Q: What does r²SCAN give for the (10$\bar{1}$) surface of monoclinic Pt$_7$RhTa$_4$ in C2, No. 5?
A: The workfunction is 4.86 eV.

Q: What does r²SCAN give for the (101) surface of tetragonal Co$_2$FeMn in P4/mmm, No. 123?
A: The workfunction is 4.17 eV.